Crystal	Symmetry	Theory	Volume [A^3/atom]
CaF5Sb	Cc	r2SCAN meta-GGA	16.6
Cs8Mg3Cd(SeO4)8·24H2O	P-1	r2SCAN meta-GGA	12.5
B4Fe2V	Immm	DFT (PBEsol)	7.7
ordered W0.6875Mo0.3125	Pm	r2SCAN meta-GGA	15.8